PBEsol+SOC run on In (indium) (R-3m, #166) finished: density of electronic states g(E) within roughly 0.4 eV on either side of the Fermi level = 0.441 states/eV per atom